Simulation summary

Crystal; System; Method; Remark; Electronic energy of the first transition state relative to the separated reactants (Si-F forms) [kJ/mol]
Si-C bond-breaking step in wet etching of low-k OSG (modeled by the SiF3-CH3 cluster) by aqueous F⁻; 6 extra explicit H2O, [etchant] = 1 M, associative pathway; ωB97M-V/SMD//B3LYP-D4; "this method missed its lab check; no saddle was found, so a constrained structure stands in for it"; -13.1